Relaxed structures from a DFT study of interstitial Mo in GaAs (F-43m)

They can include metastable forms and reference structures, such as a clean host or a free molecule. Learned potentials proposed many of the starting structures, and made any amorphous part.

A periodic cell (As128Ga128Mo, charge +2, net moment 2 μB), relaxed in DD-r2SCAN (8.6% exact exchange):
257
Lattice="-11.3151 11.3151 11.3151 11.3151 -11.3151 11.3151 11.3151 11.3151 -11.3151" pbc="T T T"
As 9.901 12.726 -9.899
Ga 11.317 8.488 -8.484
Ga 8.492 11.313 -8.484
As 9.903 9.902 -7.07
As 7.071 12.721 -7.068
Ga 16.964 5.655 -5.652
Ga 8.492 8.488 -5.66
Ga 14.138 8.486 -5.658
Ga 5.648 11.334 -5.638
As 7.071 9.904 -4.251
As 12.728 4.245 -4.247
As 4.33 6.996 -4.156
As 9.901 7.074 -4.246
As 12.727 9.899 -4.242
As 4.26 12.746 -4.226
Ga 2.808 5.622 -2.793
Ga 8.49 5.662 -2.833
Ga 14.136 5.665 -2.836
Ga 5.697 8.513 -2.789
Ga 11.313 8.487 -2.827
Ga 2.847 11.334 -2.838
Ga 8.489 11.323 -2.829
Ga 5.678 14.164 -2.808
Ga 2.836 16.976 -2.829
As 1.413 1.41 -1.412
As 4.247 4.229 -1.4
As 9.901 4.247 -1.419
As 15.562 4.257 -1.428
As 7.086 7.068 -1.399
As 12.726 7.069 -1.412
As 4.234 9.904 -1.415
As 9.898 9.901 -1.416
As 1.417 12.721 -1.415
As 7.077 12.731 -1.409
As 4.244 15.563 -1.409
As 1.415 18.385 -1.416
Ga 5.649 0.006 -0.002
Ga 11.284 0.035 -0.02
Ga 2.821 2.821 0.008
Ga 8.464 2.849 -0.022
Ga 14.123 2.864 -0.035
Ga 5.652 5.662 0.004
Ga 11.309 5.658 0.002
Ga 2.826 8.488 0.007
Ga 8.495 8.491 0.009
Ga 14.139 8.485 0
Ga 0.002 11.313 0.007
Ga 5.657 11.323 0.003
Ga 2.836 14.144 0.003
Ga 0.004 16.982 0.009
Ga -0.002 22.625 0.001
As 15.645 1.502 1.339
As 7.065 -1.413 1.418
As 18.382 -1.416 1.424
As 4.239 1.411 1.418
As 9.881 1.43 1.395
As 1.411 4.245 1.412
As 7.067 4.247 1.416
As 12.727 4.238 1.424
As -1.41 7.077 1.415
As 4.24 7.074 1.415
As 9.905 7.073 1.419
As 15.555 7.072 1.416
As 1.416 9.902 1.417
As 7.069 9.901 1.412
As 12.727 9.9 1.413
As -1.413 12.726 1.415
As 4.244 12.73 1.418
As 1.415 15.556 1.412
As 7.069 15.555 1.414
As -1.414 18.392 1.42
As 1.413 21.214 1.413
Ga 14.249 0.106 2.654
Ga 5.646 -2.827 2.831
Ga 2.823 -0.001 2.829
Ga 8.467 0.034 2.799
Ga -0.002 2.83 2.829
Ga 5.647 2.834 2.824
Ga 11.298 2.813 2.812
Ga -2.82 5.666 2.833
Ga 2.824 5.658 2.827
Ga 8.488 5.658 2.823
Ga 14.141 5.664 2.831
Ga 0.002 8.488 2.832
Ga 5.659 8.486 2.827
Ga 11.317 8.489 2.831
Ga -2.829 11.31 2.827
Ga 2.83 11.316 2.832
Ga 8.484 11.314 2.829
Ga 0 14.145 2.827
Ga 5.656 14.143 2.834
Ga 2.828 16.971 2.829
Ga 17.012 2.869 2.855
As 7.065 -4.24 4.245
As 18.382 -4.233 4.241
As 4.237 -1.414 4.243
Mo 12.724 -1.42 4.237
As 15.507 -1.411 4.247
As 1.412 1.415 4.242
As 7.062 1.416 4.243
As 12.732 1.364 4.247
As -1.417 4.241 4.244
As 4.239 4.245 4.242
As 9.91 4.238 4.241
As 15.549 4.242 4.247
As -4.246 7.069 4.244
As 1.412 7.071 4.243
As 7.074 7.069 4.24
As 12.731 7.075 4.245
As -1.416 9.899 4.243
As 4.244 9.899 4.242
As 9.899 9.9 4.242
As -4.242 12.725 4.242
As 1.413 12.731 4.242
As 7.072 12.728 4.243
As -1.418 15.561 4.24
As 4.242 15.559 4.243
As 1.413 18.386 4.242
As 9.866 -1.39 4.268
Ga 8.45 2.865 5.637
Ga -5.622 16.937 5.638
Ga 11.284 -5.678 5.693
Ga 8.467 -2.859 5.692
Ga 0.002 0.001 5.659
Ga 5.645 -0.002 5.656
Ga -2.826 2.828 5.665
Ga 2.826 2.829 5.655
Ga 14.162 2.819 5.677
Ga -5.658 5.661 5.666
Ga 0 5.656 5.657
Ga 5.649 5.665 5.651
Ga 11.317 5.664 5.655
Ga -2.831 8.486 5.657
Ga 2.827 8.486 5.652
Ga 8.486 8.485 5.653
Ga 0 11.314 5.652
Ga 5.658 11.312 5.656
Ga 11.315 11.309 5.657
Ga -2.822 14.136 5.651
Ga 2.826 14.144 5.656
Ga 8.483 14.135 5.663
Ga -0.002 16.973 5.653
Ga 14.249 -3.003 5.764
Ga 11.141 0.108 5.765
As 12.732 -1.411 7.022
As 9.881 -4.263 7.088
As 4.239 -4.24 7.069
As 7.062 -1.414 7.073
As -1.411 1.415 7.073
As 4.239 1.413 7.07
As -4.238 4.248 7.073
As 1.414 4.243 7.071
As 12.732 4.243 7.064
As 7.057 4.257 7.076
As -7.071 7.075 7.073
As -1.413 7.073 7.07
As 4.24 7.075 7.068
As 9.902 7.072 7.069
As -4.243 9.9 7.071
As 1.414 9.901 7.066
As 7.073 9.899 7.068
As 12.728 9.899 7.073
As -1.411 12.727 7.068
As 4.241 12.728 7.068
As -4.23 15.544 7.076
As 7.067 15.553 7.07
As 9.824 1.502 7.16
Ga 8.464 -5.68 8.507
Ga 5.647 -2.834 8.491
Ga 11.298 -2.846 8.47
Ga 2.826 -0.003 8.487
Ga 8.45 -0.02 8.522
Ga 0.005 2.828 8.486
Ga 5.652 2.823 8.481
Ga 11.341 2.869 8.527
Ga -2.823 5.664 8.486
Ga 2.834 5.655 8.478
Ga 8.491 5.662 8.482
Ga -5.659 8.491 8.486
Ga 0.002 8.488 8.475
Ga 5.662 8.481 8.476
Ga 11.315 8.485 8.488
Ga -8.489 11.313 8.487
Ga -2.832 11.321 8.478
Ga 2.827 11.314 8.474
Ga 8.493 11.308 8.479
Ga -5.663 14.139 8.481
Ga -0.006 14.149 8.476
Ga 5.652 14.138 8.481
As 9.901 -7.077 9.905
As 7.067 -4.242 9.904
As 12.727 -4.233 9.896
As 4.239 -1.416 9.903
As 9.91 -1.416 9.896
As 1.414 1.413 9.901
As 7.057 1.418 9.915
As -1.415 4.24 9.898
As 4.241 4.238 9.896
As 9.897 4.258 9.916
As -4.246 7.071 9.898
As 1.415 7.074 9.894
As 7.075 7.073 9.896
As -7.073 9.9 9.901
As -1.412 9.902 9.894
As 4.244 9.901 9.891
As 9.897 9.897 9.903
As -4.248 12.727 9.896
As 1.414 12.731 9.89
As 7.085 12.733 9.887
Ga 8.49 -8.491 11.32
Ga 5.652 -5.653 11.32
Ga 11.309 -5.655 11.316
Ga 8.488 -2.835 11.316
Ga 0 -0.001 11.314
Ga 5.649 -0.007 11.323
Ga -2.823 2.828 11.321
Ga 2.834 2.82 11.312
Ga 8.491 2.824 11.32
Ga 0.021 5.638 11.296
Ga 5.678 5.635 11.293
Ga -5.658 5.664 11.321
Ga -8.487 8.486 11.314
Ga -2.848 8.508 11.296
Ga 2.863 8.456 11.295
Ga 8.486 8.48 11.318
Ga 5.693 11.295 11.28
As 7.086 -7.057 12.726
As 7.074 -1.418 12.727
As -1.413 1.412 12.731
As 4.24 1.41 12.733
As 1.415 4.236 12.732
As 7.075 4.238 12.731
As -1.454 7.033 12.69
As -7.074 7.073 12.731
As 4.259 7.053 12.71
As 1.438 9.925 12.692
Ga 5.659 -2.831 14.144
Ga 2.827 -0.006 14.144
Ga 0.002 2.817 14.146
Ga 5.662 2.818 14.139
Ga 2.863 5.637 14.113
Ga 8.486 5.66 14.138
Ga -0.071 8.412 14.07
Ga 5.641 8.469 14.127
Ga -2.848 5.638 14.165
As 4.244 -1.416 15.557
As 1.414 1.408 15.559
As -1.412 4.236 15.56
As 4.244 4.233 15.559
As 1.438 7.034 15.583
Ga 2.83 -2.826 16.974
Ga 5.658 -0.002 16.97
Ga 2.827 2.816 16.971
As -1.411 1.41 18.384
As 4.241 1.41 18.385
As 1.414 4.233 18.389
Ga -0.006 2.818 19.807

A periodic cell (As128Ga128Mo, charge +1, net moment 1 μB), relaxed in DD-r2SCAN (8.6% exact exchange):
257
Lattice="-11.3151 11.3151 11.3151 11.3151 -11.3151 11.3151 11.3151 11.3151 -11.3151" pbc="T T T"
Ga 11.317 8.486 -8.485
Ga 8.49 11.318 -8.483
As 12.733 7.075 -7.07
As 9.902 9.9 -7.073
As 7.075 12.732 -7.069
Ga 11.316 5.659 -5.659
Ga 8.487 8.487 -5.661
Ga 5.664 11.316 -5.658
As 4.246 7.068 -4.242
As 9.901 7.074 -4.247
As 15.554 7.067 -4.243
As 7.074 9.901 -4.245
As 4.254 12.732 -4.24
Ga 8.482 5.663 -2.838
Ga 14.139 5.653 -2.829
Ga 5.658 8.49 -2.833
Ga 11.312 8.489 -2.831
Ga 2.847 11.335 -2.808
Ga 8.487 11.313 -2.827
Ga 5.667 14.148 -2.823
Ga 2.843 16.986 -2.815
As 1.418 1.415 -1.411
As 4.239 4.243 -1.419
As 9.897 4.246 -1.425
As 15.561 4.243 -1.418
As 1.414 7.066 -1.409
As 7.071 7.075 -1.419
As 12.729 7.077 -1.419
As 4.248 9.9 -1.409
As 9.899 9.896 -1.411
As 7.075 12.728 -1.412
As 4.247 15.558 -1.411
As 1.415 18.39 -1.411
Ga 0.002 0.001 0
Ga 5.637 0.02 -0.019
Ga 2.83 2.833 0.004
Ga 14.158 2.816 -0.014
Ga 19.802 2.825 0.001
Ga 8.461 2.854 -0.02
Ga -0.003 5.654 0.003
Ga 5.644 5.671 -0.014
Ga 11.295 5.677 -0.019
Ga 16.973 5.653 0.005
Ga 2.825 8.49 0.001
Ga 8.481 8.485 0.004
Ga 14.14 8.486 0.004
Ga 5.66 11.317 0.003
Ga 11.314 11.312 0
Ga 2.825 14.148 -0.001
Ga 0.003 16.972 0.001
As 1.416 -1.412 1.417
As 18.388 -1.408 1.421
As -1.413 1.413 1.415
As 4.248 1.421 1.425
As 9.898 1.416 1.355
As 15.564 1.413 1.414
As 1.413 4.242 1.416
As 7.06 4.254 1.399
As 12.765 4.291 1.379
As 4.24 7.075 1.413
As 9.894 7.066 1.425
As 1.411 9.903 1.412
As 7.072 9.902 1.416
As 12.726 9.898 1.417
As -1.415 12.73 1.414
As 4.24 12.73 1.411
As 1.412 15.557 1.416
As -1.412 18.387 1.414
As 4.238 18.382 1.414
Ga 8.465 -0.098 2.732
Ga 11.412 2.85 2.732
Ga 5.637 -2.848 2.849
Ga 2.828 0.002 2.831
Ga 14.157 -0.025 2.805
Ga -0.001 2.828 2.829
Ga 5.679 2.839 2.823
Ga 16.979 2.828 2.831
Ga 8.475 5.636 2.823
Ga -2.828 5.659 2.828
Ga 2.827 5.657 2.825
Ga 14.162 5.677 2.849
Ga -0.001 8.486 2.826
Ga 5.657 8.487 2.825
Ga 11.312 8.486 2.831
Ga -2.828 11.315 2.829
Ga 2.828 11.316 2.826
Ga 8.487 11.315 2.829
Ga -0.001 14.143 2.829
Ga 5.655 14.142 2.828
Ga -2.826 16.972 2.828
Ga 2.825 16.969 2.832
As 9.898 -1.474 4.246
As 4.248 -1.404 4.25
As 15.564 -1.416 4.242
As 1.414 1.415 4.244
Mo 9.899 1.416 4.245
As 12.788 1.416 4.246
As -1.414 4.243 4.242
As 4.245 4.238 4.24
As 15.569 4.246 4.247
As -4.24 7.074 4.242
As 1.414 7.072 4.24
As 7.076 7.07 4.24
As 12.718 7.066 4.25
As -1.414 9.9 4.241
As 4.243 9.9 4.241
As 9.9 9.9 4.244
As -4.244 12.727 4.243
As 1.414 12.728 4.241
As 7.071 12.728 4.242
As -1.413 15.558 4.243
As 4.24 15.554 4.242
As -4.241 18.385 4.242
As 7.11 1.445 4.275
As 9.869 4.205 4.275
Ga 14.158 -2.844 5.645
Ga 5.617 5.698 5.64
Ga 2.83 -2.826 5.662
Ga 8.461 -2.849 5.683
Ga 11.412 -0.098 5.679
Ga -0.001 0 5.657
Ga 5.679 -0.006 5.669
Ga -2.826 2.83 5.66
Ga 2.827 2.828 5.657
Ga 14.163 2.854 5.683
Ga 11.32 5.636 5.669
Ga -5.648 5.663 5.662
Ga 0.001 5.657 5.654
Ga -2.826 8.487 5.656
Ga 2.816 8.498 5.653
Ga 8.487 8.487 5.657
Ga 14.14 8.485 5.662
Ga -0.004 11.318 5.654
Ga 5.658 11.314 5.654
Ga -2.831 14.145 5.654
Ga 2.827 14.14 5.656
Ga 8.484 14.14 5.66
Ga 5.651 16.962 5.662
Ga 8.342 2.973 5.802
As 9.869 1.445 7.033
As 9.897 -4.255 7.076
As 12.765 -1.451 7.121
As 1.413 -1.413 7.072
As 7.06 -1.43 7.083
As -1.414 1.412 7.073
As 4.245 1.411 7.067
As -4.239 4.244 7.074
As 1.414 4.24 7.07
As 12.745 4.254 7.083
As -7.068 7.075 7.072
As -1.413 7.07 7.069
As 4.223 7.091 7.077
As 9.904 7.07 7.067
As -4.242 9.901 7.07
As 1.407 9.907 7.07
As 7.074 9.901 7.07
As -1.417 12.732 7.068
As 4.244 12.728 7.069
As -4.245 15.559 7.067
As 1.413 15.556 7.07
As 7.07 15.553 7.074
As 6.973 4.341 7.17
Ga 11.316 -8.488 8.488
Ga 8.482 -5.668 8.492
Ga 14.139 -5.659 8.482
Ga 5.644 -2.844 8.5
Ga 11.295 -2.848 8.507
Ga 2.827 -0.004 8.486
Ga 8.475 -0.006 8.465
Ga 0.001 2.825 8.486
Ga 5.617 2.811 8.527
Ga 11.32 2.839 8.465
Ga -2.824 5.656 8.485
Ga 2.822 5.655 8.484
Ga 8.503 5.698 8.527
Ga -5.654 8.49 8.486
Ga 0.001 8.483 8.48
Ga 5.659 8.492 8.484
Ga 11.318 8.487 8.486
Ga -2.829 11.316 8.48
Ga 2.831 11.313 8.48
Ga 8.489 11.314 8.486
Ga -5.664 14.148 8.477
Ga -0.002 14.143 8.48
Ga 5.658 14.138 8.485
As 9.901 -7.076 9.903
As 7.071 -4.248 9.905
As 4.24 -1.416 9.904
As 9.894 -1.404 9.895
As 1.414 1.411 9.901
As 7.077 1.411 9.899
As 12.718 1.421 9.895
As -1.413 4.24 9.899
As 4.223 4.248 9.92
As 9.904 4.238 9.899
As -4.244 7.068 9.897
As 1.411 7.069 9.898
As 7.066 7.091 9.92
As -7.077 9.9 9.896
As -1.414 9.899 9.894
As 4.245 9.904 9.898
As 9.903 9.9 9.901
As -4.247 12.732 9.89
As 1.415 12.728 9.894
As 7.074 12.728 9.899
Ga 8.481 -2.826 11.314
Ga 5.658 -0.004 11.316
Ga 11.312 0.002 11.315
Ga -2.826 2.827 11.316
Ga 2.816 2.824 11.327
Ga 8.487 2.828 11.316
Ga -5.654 5.656 11.32
Ga 0.001 5.65 11.313
Ga 5.659 5.655 11.322
Ga -8.487 8.49 11.319
Ga -2.817 8.472 11.301
Ga 2.844 8.471 11.3
Ga 8.491 8.498 11.327
Ga 0.024 11.29 11.302
Ga 5.664 11.313 11.313
As 7.074 -7.074 12.73
As 4.248 -4.238 12.729
As 9.899 -4.24 12.726
As 7.072 -1.413 12.731
As -1.414 1.412 12.73
As 4.243 1.411 12.729
As -4.242 4.241 12.73
As 1.407 4.241 12.736
As 7.074 4.24 12.73
As -1.414 7.065 12.729
As 4.245 7.069 12.733
As -4.292 9.864 12.694
As 1.428 9.886 12.715
Ga 5.66 -2.826 14.147
Ga 2.828 -0.003 14.145
Ga -0.004 2.825 14.147
Ga 5.658 2.825 14.143
Ga -2.829 5.651 14.146
Ga 2.831 5.65 14.143
Ga 0.024 8.473 14.12
Ga 5.664 8.483 14.143
As 4.24 -1.419 15.56
As 1.414 1.412 15.557
As -1.417 4.239 15.561
As 4.244 4.24 15.557
As -4.247 7.06 15.562
As 1.415 7.065 15.557
Ga -0.001 0 16.972
Ga 5.655 -0.002 16.971
Ga 2.827 2.827 16.97
Ga -0.002 5.651 16.972
Ga 5.658 5.656 16.967
As 1.412 -1.413 18.387
As -1.413 1.413 18.388
As 4.24 1.413 18.384
As 1.413 4.241 18.385
Ga 2.825 0.002 19.799

A periodic cell (As128Ga128Mo), relaxed in DD-r2SCAN (8.6% exact exchange):
257
Lattice="-11.3151 11.3151 11.3151 11.3151 -11.3151 11.3151 11.3151 11.3151 -11.3151" pbc="T T T"
Ga 11.315 8.487 -8.485
Ga 8.486 11.316 -8.485
As 7.073 7.071 -7.073
As 12.727 7.071 -7.07
As 9.9 9.902 -7.072
As 7.071 12.729 -7.072
Ga 11.313 5.657 -5.657
Ga 16.971 5.654 -5.656
Ga 8.485 8.487 -5.659
Ga 14.14 8.485 -5.656
As 7.072 4.243 -4.245
As 12.727 4.241 -4.242
As 4.247 7.067 -4.243
As 9.899 7.073 -4.244
As 15.555 7.069 -4.242
As 7.071 9.902 -4.244
As 4.245 12.735 -4.243
Ga 5.655 2.83 -2.832
Ga 11.314 2.828 -2.827
Ga 8.484 5.659 -2.832
Ga 14.141 5.655 -2.829
Ga 5.657 8.488 -2.831
Ga 11.312 8.489 -2.831
Ga 2.841 11.329 -2.815
Ga 8.485 11.316 -2.829
Ga 5.66 14.145 -2.827
Ga 2.836 16.98 -2.821
As 7.072 1.42 -1.417
As 18.388 1.413 -1.415
As 4.24 4.243 -1.417
As 9.894 4.243 -1.417
As 15.562 4.243 -1.418
As 1.413 7.067 -1.41
As 7.071 7.075 -1.417
As 12.728 7.076 -1.418
As 4.247 9.901 -1.41
As 9.899 9.902 -1.415
As 1.413 12.735 -1.411
As 7.073 12.731 -1.413
As 4.245 15.558 -1.411
As 1.414 18.39 -1.411
Ga 0 0.001 0.001
Ga 5.644 0.014 -0.013
Ga 11.324 -0.009 0.007
Ga 2.825 2.83 -0.001
Ga 8.477 2.838 0.007
Ga 14.156 2.815 -0.013
Ga 19.8 2.827 0.001
Ga -0.003 5.655 0.003
Ga 5.649 5.665 -0.007
Ga 11.301 5.671 -0.013
Ga 16.972 5.655 0.003
Ga 2.826 8.489 0.001
Ga 8.484 8.489 -0.001
Ga 14.141 8.487 0.003
Ga 5.66 11.317 0.003
Ga 11.313 11.315 0.001
Ga 2.83 14.145 0.004
Ga 0.001 16.974 0.004
As 1.414 -1.413 1.416
As 18.388 -1.414 1.415
As -1.415 1.414 1.416
As 4.239 1.42 1.415
As 9.9 1.414 1.385
As 15.56 1.409 1.415
As 1.412 4.243 1.415
As 18.386 4.241 1.416
As 7.062 4.252 1.406
As 12.763 4.277 1.381
As -1.416 7.071 1.416
As 4.24 7.075 1.414
As 9.894 7.075 1.415
As 1.412 9.902 1.414
As 7.072 9.902 1.415
As 12.727 9.9 1.416
As -1.415 12.729 1.414
As 4.244 12.731 1.416
As 1.413 15.558 1.417
As -1.414 18.388 1.416
As 4.238 18.382 1.415
Ga 5.643 -2.842 2.843
Ga 8.424 -0.062 2.768
Ga 2.83 0.001 2.83
Ga 14.136 -0.009 2.82
Ga -0.001 2.828 2.83
Ga 5.663 2.838 2.82
Ga 16.97 2.828 2.83
Ga 11.375 2.89 2.768
Ga -2.83 5.657 2.83
Ga 2.825 5.659 2.828
Ga 8.477 5.651 2.82
Ga 14.156 5.671 2.843
Ga -0.002 8.487 2.829
Ga 5.655 8.489 2.828
Ga 11.314 8.485 2.83
Ga -2.829 11.316 2.829
Ga 2.827 11.316 2.829
Ga 8.486 11.315 2.83
Ga -0.001 14.143 2.829
Ga 5.658 14.144 2.83
Ga -2.828 16.972 2.829
Ga 2.825 16.97 2.831
As 7.072 -4.246 4.249
As 4.24 -1.414 4.249
As 9.9 -1.444 4.243
As 15.56 -1.414 4.238
As 1.414 1.414 4.243
As 7.042 1.414 4.243
Mo 9.9 1.414 4.244
As 12.758 1.414 4.244
As -1.415 4.242 4.243
As 4.239 4.243 4.238
As 15.561 4.243 4.249
As 9.9 4.272 4.244
As -4.242 7.073 4.245
As 1.412 7.073 4.242
As 7.072 7.075 4.238
As 12.728 7.075 4.249
As -1.415 9.902 4.243
As 4.241 9.902 4.242
As 9.9 9.9 4.243
As -4.243 12.729 4.243
As 1.413 12.729 4.243
As 7.072 12.729 4.243
As -1.415 15.557 4.243
As 4.241 15.557 4.245
Ga 14.157 -2.842 5.644
Ga 5.644 5.671 5.644
Ga 11.314 -5.656 5.657
Ga 8.476 -2.822 5.667
Ga 11.375 -0.062 5.719
Ga -0.001 0.001 5.657
Ga 5.664 -0.009 5.667
Ga 16.97 0.001 5.657
Ga -2.829 2.828 5.657
Ga 2.83 2.828 5.657
Ga 14.136 2.838 5.667
Ga 8.424 2.89 5.719
Ga -5.655 5.659 5.659
Ga 0 5.657 5.656
Ga 11.324 5.651 5.667
Ga -2.828 8.487 5.658
Ga 2.825 8.489 5.656
Ga 8.486 8.485 5.657
Ga -5.657 11.316 5.658
Ga -0.001 11.316 5.658
Ga 5.658 11.315 5.657
Ga -2.829 14.143 5.658
Ga 2.827 14.142 5.658
Ga -5.655 16.97 5.656
As 7.072 -7.074 7.072
As 12.727 -7.071 7.071
As 9.894 -4.246 7.072
As 1.412 -1.414 7.072
As 7.062 -1.423 7.081
As 12.763 -1.449 7.107
As -1.415 1.414 7.071
As 4.24 1.409 7.072
As 9.9 1.414 7.102
As -4.242 4.243 7.072
As 1.414 4.241 7.071
As 7.037 4.277 7.107
As 12.738 4.252 7.081
As -7.07 7.075 7.072
As -1.414 7.071 7.071
As 4.238 7.076 7.072
As 9.906 7.075 7.072
As -4.242 9.902 7.073
As 1.413 9.901 7.07
As 7.073 9.9 7.071
As -1.415 12.729 7.073
As 4.244 12.728 7.071
Ga 11.313 -8.486 8.486
Ga 8.484 -5.661 8.488
Ga 14.141 -5.658 8.484
Ga 5.649 -2.837 8.494
Ga 11.301 -2.842 8.5
Ga 2.825 -0.001 8.488
Ga 8.476 -0.009 8.48
Ga 0 2.827 8.486
Ga 5.644 2.815 8.5
Ga 11.324 2.838 8.48
Ga -2.827 5.655 8.484
Ga 2.828 5.655 8.484
Ga 8.499 5.671 8.5
Ga -5.656 8.489 8.486
Ga 0.001 8.485 8.483
Ga 5.659 8.487 8.484
Ga 11.316 8.49 8.488
Ga -2.829 11.316 8.488
Ga 2.83 11.314 8.483
Ga 8.487 11.315 8.486
Ga 5.66 14.142 8.484
As 12.727 -9.899 9.9
As 9.899 -7.073 9.902
As 7.071 -4.246 9.904
As 4.24 -1.415 9.904
As 9.894 -1.414 9.904
As 1.412 1.413 9.902
As 7.072 1.409 9.904
As -1.414 4.242 9.9
As 4.238 4.243 9.905
As 9.906 4.243 9.904
As -4.243 7.067 9.896
As 1.414 7.069 9.898
As 7.072 7.076 9.905
As -7.077 9.901 9.896
As -1.409 9.901 9.898
As 4.245 9.9 9.898
As 9.901 9.902 9.902
As 1.413 12.724 9.898
Ga 8.484 -2.83 11.319
Ga 5.656 -0.001 11.319
Ga 11.314 0.001 11.314
Ga -2.828 2.829 11.316
Ga 2.825 2.827 11.318
Ga 8.486 2.828 11.314
Ga -5.656 5.657 11.318
Ga 0.001 5.654 11.314
Ga 5.659 5.655 11.316
Ga -8.487 8.489 11.318
Ga -2.816 8.473 11.302
Ga 2.836 8.479 11.308
Ga 8.488 8.489 11.318
Ga 5.66 11.314 11.314
As 4.247 -4.239 12.73
As 7.072 -1.414 12.732
As -1.415 1.414 12.731
As 4.241 1.413 12.731
As -4.242 4.244 12.731
As 1.413 4.241 12.73
As 7.073 4.241 12.729
As -1.409 7.069 12.73
As 4.245 7.069 12.729
As -4.278 9.866 12.695
As 1.423 9.892 12.721
Ga 5.66 -2.826 14.146
Ga 2.827 0 14.145
Ga -0.001 2.829 14.145
Ga 5.658 2.827 14.144
Ga -2.829 5.659 14.145
Ga 2.83 5.654 14.143
Ga 0.009 8.493 14.135
Ga 5.66 8.485 14.143
As 4.244 -1.413 15.56
As 1.413 1.414 15.559
As -1.415 4.244 15.559
As 4.244 4.242 15.557
As 1.413 7.069 15.553
Ga 2.83 -2.826 16.974
Ga -0.001 0 16.972
Ga -2.829 2.829 16.972
Ga 2.827 2.829 16.972
As 1.413 -1.413 18.387
As -1.415 1.414 18.386
As 4.241 1.416 18.386
Ga 2.825 0.002 19.799
